Computed values

## ordered AlSb₀.₂₅As₀.₇₅ (#215), neutral v_As, at the As-rich extreme
r²SCAN+rVV10 results
unrelaxed defect formation energy: 4.67 eV
change in total magnetization: 0.9 μ_B